Computed values

Compound	Symmetry	Theory	Result
L10 TiGa	-	DFT (PBEsol)	cell parameter a 2.776 Å; unit-cell edge length c 3.914 Å; crystal density 6.473 g/cm^3; mean nearest-neighbor separation 2.772 Å; minimum distance from Ga to its nearest neighbors 2.772 Å; distance from gallium to the furthest atom in its first coordination sphere 2.776 Å
Cd$_{5}$ZnP$_{2}$BiAs	No. 38	DFT (PBEsol)	cell parameter a 6.752 Å; unit-cell edge length b 8.620 Å; unit-cell edge length c 8.484 Å; crystal density 6.545 g/cm^3; mean nearest-neighbor separation 2.523 Å